Simulation summary

crystal & symmetry & system & method & result \\
\hline
NiAs-type SnCu & - & In$_{\mathrm{Sn}}$ defect, doped with 12.5% indium & r2SCAN & lattice constant a 4.126 Å; lattice constant c 5.022 Å; mean distance from the doped site to its 6 nearest neighbours 2.717 Å; change in volume per atom -0.548 % \\
Ti$_{3}$S$_{5}$Te & No. 156 & - & rVV10 & density of states within about 0.4 eV of the Fermi level 0.437 states/eV per atom \\
LaRhPdP2 & - & (100) film, about 8 Å thick (on the ordered crystal's own axes) & PBEsol+SOC & work function 4.09 eV \\
YNiAl3 & Pnma & (001) surface, 21.1 Å film & HSEsol & work function 2.97 eV \\
ScRuGa$_{5}$ & No. 123 & Lu$_{\mathrm{Sc}}$ defect, 1/4 substitution & PBEsol & substitution energy 0.04 eV \\
Si3C2Ge & P-4m2 & - & LDA & density of states within about 0.4 eV of the Fermi level 0.164 states/eV per atom \\
Tl2Cu2ZrS4 & C2/m & - & r2SCAN & volume 21.2 Å³ per atom \\
Sc$_{2}$In$_{2}$GaN$_{5}$ & No. 12 & (100) surface plane, 9.2 Å thick film & r2SCAN & mean distance to the nearest neighbour 2.122 Å; distance between the film's outermost nuclei 8.201 Å; shortest distance between two atoms 1.884 Å \\